Calculated properties

Formula	Symmetry	Case	Theory	Remark	Electrical resistivity at 300 K [micro-ohm cm]
ordered Hf0.5Ti0.5B2	P6/mmm, no. 191	m/n superlattice, m = 2, n = 2	GGA-PBEsol	-	6.2
MgZr3	Pmmn, no. 59	-	r²SCAN	doubtful	111.3
Ti2Ge	I4/mcm, no. 140	-	GGA-PBEsol	-	26.9
YCu4Ga	Cmmm, no. 65	-	GGA-PBEsol	-	11.3
Zr2HfN	Immm, no. 71	-	GGA-PBEsol	-	28.6
CaY2Te3	P-3m1, no. 164	-	r²SCAN	doubtful	105.1
HfZrB4	Pmmm	1 + 1 superlattice	GGA-PBEsol	-	4.8
ZnCuGaAl	Cmme	-	GGA-PBEsol	-	6.7